DFT results

1. HfPt5Zn2 [I4/mmm]: DFT-r2SCAN shear modulus 86 GPa, Young's modulus 228 GPa
2. Nb3WIr2Pt6 [Pmm2]: DFT-r2SCAN shear modulus 126 GPa, Young's modulus 330 GPa
3. KAuF6 [R-3]: r2SCAN+rVV10 shear modulus 15 GPa, Young's modulus 38 GPa
4. NiHfF7 [P212121]: r2SCAN+rVV10 shear modulus 55 GPa, Young's modulus 133 GPa
5. NiTl3 [P4_2/mnm]: DFT-r2SCAN shear modulus 13 GPa, Young's modulus 35 GPa
6. CaScS2 [R-3m]: DFT-PBEsol shear modulus 56 GPa, Young's modulus 138 GPa
7. Cu2Cd3Zn4GeS10 [Pmm2]: r2SCAN+rVV10 shear modulus 27 GPa, Young's modulus 73 GPa
8. Ce2Y2O7 [Fd-3m]: r2SCAN+rVV10 shear modulus 77 GPa, Young's modulus 201 GPa
9. Na2B4N5H [Pnma]: DFT-PBEsol shear modulus 35 GPa, Young's modulus 89 GPa
10. ScFeGe2 [Pbam]: DFT-r2SCAN shear modulus 74 GPa, Young's modulus 180 GPa
11. LiTeO3 [R3]: r2SCAN+rVV10 shear modulus 59 GPa, Young's modulus 141 GPa
12. NbIr3Zn2 [R-3m], no spin: DFT-r2SCAN shear modulus 136 GPa, Young's modulus 339 GPa